formula  symmetry  system  theory  remark  result
Mn3S2Te  P63mc  -  DFT-HSE06  -  E_f -0.95 eV per atom
SrMg2NiF8  P2/m, no. 10  -  MACE-MPA-0 (machine-learned potential)  without LO-TO splitting  highest optical phonon frequency at Γ 485 cm⁻¹
GaAl4AsSb4  Imm2, no. 44  -  optPBE-vdW  -  effective mass of electrons 0.08 m₀
FeRh4AuGa2  P4/mmm, no. 123  +3% biaxial strain parallel to (001)  DFT (LDA)  -  ΔE vs. the undeformed cell 4.325 meV per atom; mean in-plane stress (negative in compression) 0.728 GPa
LiCoSi2O6  R3, no. 146  -  SOGGA  -  effective mass of electrons 2.84 m₀
Ca2CoCuO4  Immm  Immm order with 100% unlike pairs  r²SCAN+rVV10  -  calculated band-gap energy 0.00 eV
Cu2RhAl3  P4/mmm, no. 123  -  DFT-PBEsol  without LO-TO splitting  highest optical phonon frequency at Γ 352 cm⁻¹
MgCdZnHgS4  I-4  -  DFT-HSE06  -  E_f -0.86 eV per atom
Cs2Rb2Ag2PAs  Pm, no. 6  -  DFT-PBEsol  -  E_f -0.34 eV per atom
Sr2Ta2O7  Cmc21, no. 36  +3% biaxial strain parallel to (001)  SevenNet-l3i5 (machine-learned potential)  doubtful  ΔE vs. the undeformed cell 21.08 meV per atom; mean in-plane stress (negative in compression) 7.555 GPa
Ba2SrFeSe6  I4/m, no. 87  -  DFT-PBEsol  -  E_f -1.17 eV per atom
Bi-V  -  -  DFT-r2SCAN  -  DOS near EF (about ±0.2 eV) 0.637 states/eV per atom; average vF 13.86 10⁵ m/s